Simulation summary

HfZrO₄ (Pc, No. 7), defect pair of N incorporated on the O sublattice and Sc incorporated on the Hf sublattice, polar orthorhombic phase, Hf and Zr in alternate (001) planes, charge +3, spin 1/2, on the O site with 2 Hf and 1 Zr at a mean 2.11 Å, about C1 symmetry, nucleus: Sc with 6 O at 1.96 to 2.25 Å and 1 N at 2.29 Å, part of the defect, 2.29 Å from the atom with the most spin by HSE06 (remark: transition-metal guests' couplings missed their lab check) => smallest-magnitude principal value of the ⁴⁵Sc hyperfine tensor -11.3 MHz, middle-magnitude principal ⁴⁵Sc HFCC -19.9 MHz, largest-magnitude principal value of the ⁴⁵Sc hyperfine tensor -22.3 MHz, core-polarization contribution to the ⁴⁵Sc isotropic hyperfine coupling constant -1.05 MHz